DFT results

Q: What does r2SCAN+rVV10 give for Be2CN3Rb (Amm2)?
A: The shear elastic modulus is 38 GPa and the Young's modulus is 98 GPa.

Q: What does r2SCAN+U give for CdO6Pa2 (Immm)?
A: The net magnetization is 0.00 Bohr magnetons per atom.

Task: estimate the r2SCANh result for Al3KP2S2 (P-4m2).
Answer: E_f -1.06 eV/atom

Q: What does PBE give for AlGeY (Cmcm)?
A: The E_f is -0.67 eV/atom.